Computed values

Cs3Na2ZrAs3 (cesium sodium zirconium arsenide) (No. 12) | GGA-PBE | mass per unit volume: 3.98 g cm⁻³ | cohesive energy: 2.78 eV/atom